First-principles data

At the r2SCAN+rVV10//rev-vdW-DF2 level, the surface reaction MoNF2(ads) → MoNF(ads) + F(ads) on the Mo/N-terminated (001) plane of β-Mo2N (remark: the same calculation in rev-vdW-DF2 missed its lab check) shows an energy barrier for the surface reaction from the adsorbed initial state of 0.63 eV.

According to r2SCAN+rVV10, a neutral Sb atom on Ge's site in hydrogen-passivated germanium (001) surface with 2×1 periodicity (cell cross-section 1.28 nm² parallel to the surface) has an average Sb–host bond length in the topmost atomic layer of 2.65 Å, a d_mean of the Sb–host bonds, Sb in the 2nd atomic layer of 2.65 Å, a mean length of the Sb atom's bonds to the host (in the third atomic layer (between the dimer rows)) of 2.66 Å, a mean length of the Sb atom's bonds to the host (in the third atomic layer (under a dimer row)) of 2.62 Å, a mean length of the Sb atom's bonds to the host (in the fourth atomic layer (between the dimer rows)) of 2.65 Å and a mean length of the Sb atom's bonds to the host (in the fourth atomic layer (under a dimer row)) of 2.60 Å.